DFT results

1. Sc3Co2Pd (P4/mmm), (110) surface, 6.7 Å film: HSE06 hybrid DFT magnetization M 0.19 μ_B/atom